Computed values

| Formula | System | Method | Remark | Result |
|---|---|---|---|---|
| bare (110)-oriented tantalum surface | surface Ta atom (bonded to H and 10 Ta, and to C of the adsorbate; 0.1 Å above the adsorbate-free surface's top heavy atom; one of 2 alike) beside reacted C2H4 (split into C2H2 (on Ta) and 2 × H (on Ta)), surface coverage 0.81 nm⁻² | r2SCAN ΔSCF on r2SCAN+rVV10 geometries | other products may be lower | BE(Ta 4f7/2) relative to the Fermi edge with single-line experimental calibration 22.19 eV; Ta 4f7/2 CLS relative to the substrate component 0.62 eV; initial-state Ta 4f7/2 chemical shift referenced to the substrate signal 0.69 eV; final-state relaxation term in BE(Ta 4f7/2) − BE(substrate Ta 4f7/2) -0.07 eV |
| clean c-TaN(100) with a distorted structure | surface Ta atom (bonded to 5 N, and to O of the adsorbate; 0.4 Å below the adsorbate-free surface's top heavy atom) beside intact adsorbed acetone, surface coverage 0.65 nm⁻² | RPBE ΔSCF on r2SCAN+rVV10 geometries | its lab check passed, but had no case like this; the thin slab distorts; the surface is metastable, as it has a lower form; the slab is probably too thin, so it may be 0.4 eV off; its calibration, in a metal, may not carry over | BE(Ta 4f7/2) relative to the Fermi edge with single-line experimental calibration 24.03 eV |